Computed values

Formula & Case & Functional & Remark & Contribution of the assigned motion to the band [%] \\
\hline
Si (001) (2×1 phase, H-capped elsewhere) & band of the rock of SiH2 bonded to Cl and Si (mixed with the motion of the slab's own bonds; one mode per cell) at the reacting site after the step SiH2Cl2(g) → SiH2Cl* + Cl* (at the two atoms of one dimer (bare Si and bare Si)), cell covering 2.4 square nanometres & r²SCAN+rVV10 & the product may have lower forms & 56 \\
alpha-cristobalite SiO2 (101) surface carrying 4.9 × 10¹⁴ single silanols/cm² & band of the Si-O stretch of OH bonded to Hf and Si (mixed with the motion of the slab's own bonds; one mode per cell) at the reacting site after the step Hf-O-H* + HfCl4 → Hf-O-HfCl3* + HCl (earlier: HfCl4 binds at O-H and loses Cl as HCl, then H2O replaces the grafted group's Cl with OH, releasing HCl (three times)), cell covering 1.6 square nanometres & r²SCAN+rVV10 & the product may have lower forms; less sure, as it couples to atoms that were held & 58 \\